DFT results

PBEsol predicts that copper as a solute on the (111) face of cubic cobalt (Co) (No. 225) (unreconstructed, with the B step (close-packed, with a triangular microfacet), on the vicinal (332) surface with terraces 11.3 Å wide, one Cu per 7.3 Å of step, with Cu as an adatom on the terrace, in an fcc hollow) (remark: not checked against measurements; on a coarse k-mesh) has a site energy referenced to the most favourable on-terrace adatom site of 0.03 eV.